Q: What does r²SCAN+D3(BJ) give for a sheet of TaMoS4 [Pmma] (3 layers)?
A: The mean distance to the nearest neighbour is 2.423 Å, the height between the outermost atoms is 15.33 Å and the mean spacing of the layers is 6.108 Å.

Task: estimate the vdW-DF-cx result for Mn_Ni (site 1 of 2) in HfMoNi6 [No. 187] (site fraction 1/18).
Answer: density of states within about 0.4 eV of the Fermi level 0.777 states/eV per atom

Q: What does r2SCAN give for Mg2NiSO3 [No. 38]?
A: The density is 4.022 g/cm³, the mean distance to the nearest neighbour is 1.991 Å, the lattice constant a is 2.955 Å, the lattice constant b is 9.067 Å, the lattice constant c is 5.774 Å and the mean distance from O to its 4 nearest neighbours is 2.039 Å.

Q: What does PBEsol give for Sr6Pt2Pd (10-10) [No. 162] (d_slab = 12.7 Å)?
A: The surface energy is 0.67 J/m².

Q: What does r2SCAN give for the (110) surface of V3Rh2Pt [P4/mmm] (7.6 Å film)?
A: The density of states within about 0.2 eV of the Fermi level is 1.186 states/eV per atom.

Q: What does r²SCAN+D3(BJ) give for bridgmanite (MgSiO3) [No. 62]?
A: The calculated widest gap near the Fermi level is 7.056 eV and the calculated gap between filled and empty levels is 7.056 eV.
In experiments on MgSiO3 (enstatite, Pbca), the band gap is 8.8 eV (300 K, normal-incidence specular reflectance).

Task: estimate the r²SCAN+rVV10 result for S_Se^× (site 2 of 2) in CdZn7S6Se2 [No. 156] (supercell of 48 atoms).
Answer: calculated widest gap near the Fermi level 1.881 eV and calculated gap between filled and empty levels 1.881 eV

Q: What does LDA give for MoPt8 (110) [No. 139] (d_slab = 11.8 Å) (remark: doubtful: it includes the strain energy of another functional's geometry)?
A: The surface energy is 2.35 J/m².

Q: What does r2SCAN give for F substituting for O (5-fold site) in MgCu2O3 [Pmmn] (16.7% F)?
A: The density of states within about 0.4 eV of the Fermi level is 0.440 states/eV per atom.

Task: estimate the WC result for Ge_N in Al2NP [No. 115] (site fraction 1/8) (remark: doubtful: it includes the strain energy of another functional's geometry).
Answer: substitution energy 2.84 eV

Q: What does PBEsol give for EuCr2As2 [No. 71]?
A: The density of states within about 0.4 eV of the Fermi level is 1.500 states/eV per atom and the largest spin moment on one atom is 6.759 μB.

Task: estimate the OFR2 result for Sn3Se4 [No. 12].
Answer: density of states within about 0.4 eV of the Fermi level 0.500 states/eV per atom

Q: What does PET-MAD-S 1.6 (machine-learned potential) give for GaAl2B2P4N [No. 44]?
A: The shear modulus (Hill average) is 78.36 GPa, the Young's modulus (Hill average) is 191.2 GPa, the highest zone-centre vibration of the computed cell is 833.3 cm⁻¹, the energy of mixing from GaAl2B2N5 and GaAl2B2P5 in the Imm2 structure is 164.9 meV/atom, the Poisson's ratio (Hill average) is 0.220 and the longitudinal speed of sound in a polycrystal is 8.258 km/s.

Task: estimate the PBEsol result for BaCa2Au2 (010) [No. 36] (d_slab = 14.6 Å) (remark: doubtful).
Answer: density of states within about 0.2 eV of the Fermi level 0.746 states/eV per atom

Q: What does PBEsol+DMFT give for Ca4Al5NiO13 [No. 112] (intermediate defect pair)?
A: The largest lasting moment of a d shell in the paramagnet is 2.682 μB and the largest instantaneous moment of a d shell is 2.730 μB.

Task: estimate the HSE06 result for ordered In0.4Al0.6P [No. 160].
Answer: calculated band gap 1.80 eV

Task: estimate the Stillinger-Weber (force field) result for ordered HgS0.75Se0.25 [No. 31].
Answer: bulk modulus 64 GPa

Q: What does optB88-vdW give for the (010) surface of SrLaIr2Ge4 [Amm2] (8.8 Å film)?
A: The density of states within about 0.2 eV of the Fermi level is 0.623 states/eV per atom.

Task: estimate the r²SCAN+D4 result for a neutral As-on-In antisite (site 3 of 4) in In4Al3AsSb6 [P1] (28-atom cell, from the pure elements).
Answer: formation energy 1.70 eV

Q: What does PBEsol give for V_Si^× (site 5 of 7) in GeSi13 [No. 5] (56-atom host supercell, Ge-rich regime) (remark: doubtful)?
A: The formation energy is 3.46 eV.

Task: estimate the r2SCAN result for V_Ba^× in Ba2PdAu3Ga4 [No. 115] (relative to the pure elements, supercell of 30 atoms).
Answer: formation energy 3.40 eV

Q: What does TM give for V_Rh^× (site 2 of 2) in ordered W0.5Mo0.5Rh [No. 25] (supercell of 32 atoms)?
A: The density of states within about 0.4 eV of the Fermi level is 0.812 states/eV per atom.

Task: estimate the LDA+U result for HNiOF [R3m].
Answer: largest spin moment on one atom 1.730 μB

Q: What does r2SCAN give for face-centered cubic Pd (311) (d_slab = 3.5 Å)?
A: The density of states within about 0.2 eV of the Fermi level is 1.940 states/eV per atom.